Crystal, Space group, System, Method, Remark, Result
tetragonal Fe1 Ga1 Ni6, P4/mmm, -, PBEsol, -, net magnetic moment 0.66 μB per atom
tetragonal Al1 Ga3 Sb4, P-4m2, "neutral Sb vacancy (next to 2 Al and 2 Ga), vs. pure elements, 32 atoms/cell", HSE06, doubtful: it includes the strain energy of another functional's geometry, formation energy 3.67 eV
Ca2Ag6Zn, P-3m1, "(10-10) surface, 10.1 Å film", PBEsol, doubtful, density of states within about 0.2 eV of the Fermi level 0.421 states/eV per atom
orthorhombic Ge2 Mo1 V1 Zr1, Pmc21, -, r2SCAN, -, bulk modulus 171 GPa
orthorhombic Mg1 O3 Zn2, Pmn21, "neutral Mg vacancy, 48-atom supercell", r2SCAN, -, net spin moment of the cell 2 μB; largest spin moment on one atom 0.285 μB
SrMnTeO6, P312, "(11-20) surface, 7.6 Å film", HSE12, -, net magnetic moment 0.33 μB per atom
rhombohedral Ge1 Sc2 Se1, R-3m, -, PBEsol, -, volume 20.1 Å³ per atom
trigonal C4 Mo2 Ta1 W1, P3m1, -, r2SCAN, -, lattice constant a 2.940 Å; lattice constant c 11.36 Å
La3PAs2, Immm, -, WC, -, density of states within about 0.2 eV of the Fermi level 0.110 states/eV per atom
(100)-oriented tetragonal Al5 Sc2 Zr1 surface, I4/mmm, d_slab = 4.1 Å, HSE06, -, work function 3.83 eV
Pt4SeS7, Pm, -, HSE06+D3, -, mean distance from S to its 3 nearest neighbours 2.373 Å; mean distance from Se to its 3 nearest neighbours 2.470 Å
Ba2PN3, Cmcm, -, TASK, -, calculated smallest direct gap 2.926 eV
hexagonal Al5 Ba5 Sn1, P-6m2, "Ga at the Al position (4-fold site), site fraction 1/20", r2SCAN, -, lattice constant a 6.093 Å; lattice constant c 11.19 Å; mean distance from the doped site to its 4 nearest neighbours 2.661 Å; change in volume per atom 0.455 %
(110)-oriented tetragonal Fe2 Ti1 Zr1 surface, P4/mmm, d_slab = 10.7 Å, r2SCAN, doubtful, density of states within about 0.2 eV of the Fermi level 0.786 states/eV per atom; spin polarisation near the Fermi level -40.60 %; largest spin moment on one atom 2.442 μB
monoclinic Al5 Ga3 N4 P4, Pm, "neutral P vacancy (site 1 of 4), 32-atom supercell", r2SCAN+D3(BJ), -, calculated gap between filled and empty levels 0.000 eV
tolovkite (IrSbS), -, -, r2SCAN, -, formation energy -0.60 eV per atom
monoclinic As2 Ga1 In5 Sb4, Pm, "neutral As on the Sb site (site 1 of 4), vs. pure elements, 24 atoms/cell", LDA, doubtful: it includes the strain energy of another functional's geometry, formation energy -0.03 eV
hexagonal Ag1 La5 Pb3, P63/mcm, -, r2SCAN+SOC, -, density of states within about 0.4 eV of the Fermi level 0.935 states/eV per atom
(11-20)-oriented rhombohedral Al1 As2 B1 surface, R3m, d_slab = 5.5 Å, r2SCAN+D3(BJ), -, surface energy 0.92 J/m²
parkerite-type Ni3Bi2Se2, -, "Pd at the Ni position (site 1 of 3), site fraction 1/12", AM05, doubtful: it includes the strain energy of another functional's geometry, substitution energy -0.21 eV
Al8As3PSb4, C2, -, evGW@r2SCAN, -, calculated band gap 1.81 eV
Ti6NiAl2, P-62m, -, EV93, -, density of states within about 0.4 eV of the Fermi level 1.084 states/eV per atom
(0001)-oriented hexagonal Sn2 V1 surface, P6222, d_slab = 4.9 Å, r2SCAN, -, surface energy 0.66 J/m²
wurtzite ZnSe, P63mc, "Si at the Zn position, site fraction 1/18", EV93, -, calculated gap between filled and empty levels 0.892 eV